Simulation summary

[PBE+D3(BJ)] hexagonal PbZnTe2 [P-6m2], at 0.5 GPa: change in volume = -2.853 %